Calculated properties

PBEsol on r2SCAN geometries predicts that Bi diffusion via vacancies in cubic ZrC (Fm-3m, cubic) (on the C sublattice, in a pair with one C vacancy) (remark: the same calculation in r2SCAN missed its lab check) has an activation energy of diffusion at a fixed vacancy concentration of 3.34 eV.
PBEsol on r2SCAN geometries predicts that Na diffusion via vacancies in tetragonal Ti2N (P42/mnm, tetragonal) (on the Ti sublattice, in a pair with one Ti vacancy) (remark: the same calculation in r2SCAN missed its lab check) has an activation energy of diffusion at a fixed vacancy concentration of 2.01 eV.
PBEsol on r2SCAN geometries gives Rh migration by the vacancy mechanism in Ti2AlC (P63/mmc) (on Al's site, paired with a vacancy of Al) (remark: the same calculation in r2SCAN missed its lab check) an activation energy of diffusion at a fixed vacancy concentration of 0.65 eV.
PBEsol on r2SCAN geometries predicts that Sn migration by the vacancy mechanism in Ni3Si (Pm-3m) (starting from Sn on Ni's site and a vacancy of Ni, whose lowest pair has Sn moved to Si's site) (remark: the same calculation in r2SCAN missed its lab check; an upper bound) has an activation energy of diffusion at a fixed vacancy concentration of 0.72 eV.
PBEsol on r2SCAN geometries gives La diffusion via vacancies in tetragonal NbAl3 (I4/mmm, tetragonal) (on the Al sublattice, in a pair with one Al vacancy) (remark: the same calculation in r2SCAN missed its lab check) an activation energy of diffusion at a fixed vacancy concentration of 1.38 eV.
RPBE on r2SCAN geometries predicts that In diffusion via vacancies in hexagonal TiB2 (P6/mmm, hexagonal) (on the Ti sublattice, in a pair with one Ti vacancy) (remark: the same calculation in r2SCAN missed its lab check; may not be converged with the cell's size) has an activation energy of diffusion at a fixed vacancy concentration of 5.19 eV.
r²SCAN predicts that Au diffusion via vacancies in tetragonal IrO2 (P42/mnm, tetragonal) (on the Ir sublattice, in a pair with one Ir vacancy) (remark: this method missed its lab check; a structure wasn't relaxed in its final electronic state) has an activation energy of diffusion at a fixed vacancy concentration of 4.46 eV.
r²SCAN predicts that W migration by the vacancy mechanism in ZrSi2 (Cmcm) (on Zr's site, paired with a vacancy of Zr, axes c < a < b) (remark: this method missed its lab check; an upper bound) has an activation energy of diffusion at a fixed vacancy concentration of 4.28 eV.